First-principles data

| crystal | symmetry | method | remark | energy of mixing ΔE_mix (reference states: Al4As3Sb and Al4P3Sb, both in space group Pmm2) [meV atom⁻¹] |
|---|---|---|---|---|
| Al4AsP2Sb | Pmm2, No. 25 | GGA-PBEsol | doubtful: it includes the strain energy of another functional's geometry | 8.691 |